Calculated properties

transition-state theory on HSE06-D3(BJ)//r2SCAN+rVV10 with a ωB97M-V cluster correction gives the etch step (*N)HfF3 + H2O(g) → *NH + HfF3(OH)(g) (H2O breaking the last Hf-N back bond; once the site has reacted with 2 HF; Hf in place of the reacting Si atom; the site also has a dative bond to *NH2) on NH2/NH-terminated β-Si3N4(0001) (6.0 NH2/nm², 6.0 NH/nm²) (cell area 1.50 nm²) (remark: r2SCAN+rVV10 missed its lab check on barriers; the products lie above the transition state) a log10 of the rate of crossing the barrier in s⁻¹ (from the gas at 1 Torr, per free site, 25 °C) of -3.0, a log10 of the rate of crossing the barrier in s⁻¹ (from the gas at 1 Torr, per free site, 250 °C) of -1.3, a log10 of the rate of crossing the barrier in s⁻¹ (from the gas at 1 Torr, per free site, 600 °C) of -0.2, a log10 of the rate constant of crossing the barrier in s⁻¹ (from the adsorbed state, 25 °C) of 1.2, a log10 of the rate constant of crossing the barrier in s⁻¹ (from the adsorbed state, 250 °C) of 5.9 and a log10 of the rate constant of crossing the barrier in s⁻¹ (from the adsorbed state, 600 °C) of 8.4.
ωB97X-D3(BJ) predicts that the gas-phase protolysis Ru(C2H5)Cp(CO)2 + H2O2 → Ru(OOH)Cp(CO)2 + C2H6 has a reaction entropy at 298 K and 1 bar of -4.1 J/(mol K) and a zero-point contribution to the reaction enthalpy of -2.4 kJ/mol.
ωB97X-D3(BJ) gives gaseous WFCl3 (name: trichlorofluorotungsten) a W-F distance of 1.855 Å, a W-Cl distance (center to ligand) of 2.249 Å, a Cl-W-Cl angle of 106 degrees and a Cl-W-F angle of 113 degrees.
RPBE gives a Si dangling bond (backed by three O) near the interface of SiO2 on Si0.75Ge0.25(001) strained to Si (3.6 Å into the amorphous SiO2 from interface 2, total charge 0, reaction: Si-F + H2O → Si-OH + HF) (remark: one path at one site in one model; the products have a lower arrangement; not checked against measurements) an energy of the final state relative to the neutral passivated site alone and H2O in the gas of 1.09 eV.
ωB97M-V//ωB97X-D3(BJ) predicts that the protolytic cleavage of a ligand from TiF4 by HN(CH3)2 yielding Ti(N(CH3)2)F3 and HF in the gas phase (remark: this method missed its lab check on transition metals' reaction enthalpies) has a reaction enthalpy at 298 K of 71.6 kJ/mol, a Gibbs energy of reaction at 100 °C and 1 bar of 72.8 kJ/mol, a Gibbs energy of reaction at 200 °C and 1 bar of 73.3 kJ/mol, a Gibbs energy of reaction at 300 °C and 1 bar of 73.7 kJ/mol and a Gibbs energy of reaction at 400 °C and 1 bar of 74.0 kJ/mol.
r2SCAN ΔSCF on HSE06 geometries gives a Si atom (bonded to 1 O at 1.61 Å and 3 C at 1.84 to 1.98 Å; 2.2 Å from the defect's centre; 0.2 Å into the 4H-SiC from the interface at the C face (000-1) of 4H-SiC) at interstitial C (charge +2; 2.3 Å into the 4H-SiC from the interface at the C face (000-1) of 4H-SiC) in a stack of SiO2 on the polar faces of 4H-SiC (remark: atoms' shifts narrowly missed their lab check; one small model of the interface; the frozen core made Si's shifts 12% too large in test molecules) a core-level Si 2p binding-energy shift (relative to the mean line inside the 4H-SiC without the defect) of 2.08 eV.
a mean-field microkinetic model on r2SCAN+rVV10//rev-vdW-DF2 (worse than guessing on published processes) predicts that Rh growth on Rh(111) by thermal ALD with (1,3-cyclohexadiene)(ethylcyclopentadienyl)rhodium followed by O2 (doses: 10 Pa for 2 s then 100 Pa for 10 s, with 5 s purges, chd: 1,3-cyclohexadiene) (remark: this model missed its lab check; the model has no sink for the precursor's carbon, so any that stays limits growth; the slab's lower magnetic state isn't used; self-limited growth) has a net Rh growth per cycle (300 °C) of 2.9 atoms/nm² and a net Rh growth per cycle (400 °C) of 2.3 atoms/nm².
HSE gives an O atom (bonded to 2 Al at 1.86 to 1.92 Å and 2 Zr at 2.16 to 2.25 Å; 0.2 Å into the amorphous ZrO2 from the interface) in a stack of a-ZrO2 on a-Al2O3 (remark: one small model of the interface) an intrinsic-atomic-orbital (IAO) charge of O (ground state) of -0.84 e.